Task: estimate the AM05 result for neutral nickel on the bismuth site in intermetallic Ni2In2Bi (P3m1, trigonal) (30-atom host supercell).
Answer: density of states N(E) averaged over approximately EF ± 0.4 eV 0.511 states/eV per atom

Task: estimate the r2SCAN result for Pt substituting for Ni in HfTiNi4 (F-43m) (1 in 16).
Answer: density of states N(E) averaged over approximately EF ± 0.4 eV 0.948 states/eV per atom

Q: What does LDA give for the scandium gallium oxide Sc3GaO (P6_3/mmc, hexagonal)?
A: The density of states N(E) averaged over approximately EF ± 0.4 eV is 0.806 states/eV per atom.

Q: What does MS0 give for molybdenum substituting for palladium in MoSi2-type Ti2Pd (I4/mmm, tetragonal) (on 1 of 9 sublattice sites)?
A: The density of states N(E) averaged over approximately EF ± 0.4 eV is 0.717 states/eV per atom.

Q: What does PBEsol give for Al substituting for Ti (site 1 of 2) in Ti2VMoC4 (R3m) (1 in 8) (remark: doubtful: the cells may differ in a second way, such as a distortion that only some of them made, so their differences needn't come from the stated change)?
A: The density of states N(E) averaged over approximately EF ± 0.4 eV is 0.354 states/eV per atom.

Q: What does HSE06 give for Sc2AlSi2 (Immm)?
A: The density of states N(E) averaged over approximately EF ± 0.4 eV is 0.362 states/eV per atom.

Q: What does r²SCAN+D3(BJ) give for indium substituting for molybdenum in molybdenum phosphide MoP2 (Cmc2_1, orthorhombic) (with 12.5% indium)?
A: The density of states N(E) averaged over approximately EF ± 0.4 eV is 0.238 states/eV per atom.

Task: estimate the r²SCAN+SOC result for LiSr3Ru2O9 (P-3).
Answer: density of states N(E) averaged over approximately EF ± 0.4 eV 0.571 states/eV per atom

Task: estimate the r2SCAN result for Mg2NiAg (P4/mmm).
Answer: density of states N(E) averaged over approximately EF ± 0.4 eV 0.403 states/eV per atom

Task: estimate the BEEF-vdW result for a neutral Se vacancy (4-fold site) in Mn4CrSe8 (R-3m) (26-atom cell).
Answer: density of states N(E) averaged over approximately EF ± 0.4 eV 0.596 states/eV per atom, spin polarization ratio near the Fermi energy -21.03 %, total magnetic moment per cell 34.33 Bohr magnetons and largest local magnetic moment (spin contribution) 3.954 Bohr magnetons

Q: What does PBEsol give for a neutral missing platinum atom (4-fold site) in calcium ruthenium platinum silicide Ca2RuPt3Si4 (P-4m2, tetragonal) (40-atom host supercell)?
A: The density of states N(E) averaged over approximately EF ± 0.4 eV is 0.431 states/eV per atom.

Task: estimate the PBEsol result for Ca substituting for Ba in cubic perovskite BaNbO3 (Pm-3m) (1 in 8) (remark: doubtful).
Answer: density of states N(E) averaged over approximately EF ± 0.4 eV 0.280 states/eV per atom

Q: What does vdW-DF-cx give for zinc substituting for manganese (4-fold site) in manganese nickel sulfide Mn5NiS8 (I-4m2, tetragonal) (on 1 of 10 sublattice sites)?
A: The density of states N(E) averaged over approximately EF ± 0.4 eV is 0.528 states/eV per atom, the total magnetic moment per cell is 15 Bohr magnetons and the largest local magnetic moment (spin contribution) is 3.280 Bohr magnetons.

Q: What does HSE06 give for sulfur substituting for arsenic (site 1 of 2) in Y4As3Sb (Cmmm, orthorhombic) (on 1 of 12 sublattice sites)?
A: The density of states N(E) averaged over approximately EF ± 0.4 eV is 0.104 states/eV per atom.

Q: What does PBEsol give for intermetallic Ti4Fe3Pd (P4/mmm, tetragonal)?
A: The density of states N(E) averaged over approximately EF ± 0.4 eV is 0.903 states/eV per atom, the spin polarization ratio near the Fermi energy is 14.45 % and the largest local magnetic moment (spin contribution) is 0.503 Bohr magnetons.

Q: What does r2SCAN give for SrFe2PAs (I4mm, tetragonal)?
A: The density of states N(E) averaged over approximately EF ± 0.4 eV is 0.618 states/eV per atom.